First-principles data

| compound | symmetry | functional | result |
|---|---|---|---|
| monoclinic Li4CrV3O8 | C2/m | r²SCAN+U | calculated band gap 1.20 eV |
| rhombohedral MgAl3ZrN5 | R3m | r2SCAN meta-GGA | density 4.04 g/cm³; energy above competing phases 75 meV/atom; cohesive energy 5.76 eV/atom |